Simulation summary

When wurtzite AlN with Ti on 4.17% of the cation sites and C on 4.17% of the anion sites (stress-free, one quasi-random Al46Ti2C2N46 cell) is calculated with DFT (PBEsol) (remark: the same calculation in r2SCAN+rVV10 missed its lab check), the ε_∞,⊥ is 4.78 and the electronic contribution-only relative permittivity ε_∞,33, 3 ∥ c is 5.18.
When the second transition state in the aqueous cleavage of the Si-Si bond of Si(OH)3-SiH3 (a cluster model of silicon) by HF2⁻ (2 further explicit waters, etchant at 1 mol/L, associative path; at this point: Si-Si breaks and H transfer) is calculated with B3LYP-D4/C-PCM, the interatomic distance r(Si-Si) for the bond to the departing group is 3.487 angstrom and the magnitude of the imaginary wavenumber is 72 1/cm.
We ran transition-state theory on rev-vdW-DF2//r2SCAN+rVV10 on dicarbonyl(cyclopentadienyl)(ethyl)ruthenium adsorbed on amorphous WO3 with 4.1 × 10¹⁴ OH/cm² (model of W native oxide) (simulation cell cross-section 1.46 nm²) (remark: not checked against measurements; one patch of a glass that a learned potential made) and found that its E_a(molecular desorption, 250 °C) in the Arrhenius rate law is 0.54 eV, its log10 of the first-order rate constant for molecular desorption in s⁻¹ at 150 °C is 11.7 and its log10 of the first-order rate constant for molecular desorption in s⁻¹ at 250 °C is 13.0.
We ran scalar-relativistic r2SCAN on an isolated neutral Kr–Ir atom pair (screened-to-unscreened ratio of the internuclear potential, for the lowest state found) (remark: not checked against measurements; lacks spin-orbit coupling, which matters here) and found that its screening function of the repulsive pair potential at 1.1 Å is 0.00393, its screening function of the repulsive pair potential at 1.2 Å is 0.00272, its screening function of the repulsive pair potential at 1.3 Å is 0.00189, its screening function of the repulsive pair potential at 1.4 Å is 0.00130, its screening function of the repulsive pair potential at 1.5 Å is 0.000896 and its screening function of the repulsive pair potential at 1.6 Å is 0.000610.